DFT results

[optB86b-vdW] bilayer of α-In2Se3-type Al2Se3 (fourfold side down) in AbBcA BaAcB stacking, stacking sequence read from the bottom up, capital letters denote anions (remark: not checked against measurements; rough, as the gap is nearly or fully closed): electrostatic potential step (vacuum above minus below) = -3326.8 mV, interlayer shear mode of rigid layers = 13.5 cm-1, interlayer breathing mode of rigid layers = 26.2 cm-1
[rev-vdW-DF2] bilayer MoSSe with the S–S interface (Se–Mo–S/S–Mo–Se) and AbA BcB stacking, 8 GPa out-of-plane compression, bottom-to-top site notation, anions capitalized (remark: not checked against measurements): electrostatic potential step (vacuum above minus below) = -158.1 mV, interlayer shear mode of rigid layers = 37.2 cm-1, interlayer breathing mode of rigid layers = 66.3 cm-1, splitting of the top two valence bands at K = 171 meV, mean electrostatic potential at the upper layer's atoms minus the lower's = -154.4 mV